formula	symmetry	functional	result
TaMn4Ir	F-43m	r²SCAN	average Bader volume of Ta 14.5 Å³; average Bader volume of Mn 11.5 Å³; average Bader volume of Ir 21.0 Å³
CsPbI2Br	I4/mcm	HSE06	theoretical E_g^dir 2.15 eV; theoretical band gap including spin-orbit coupling 0.88 eV; theoretical smallest same-k valence-to-conduction gap with SOC 0.88 eV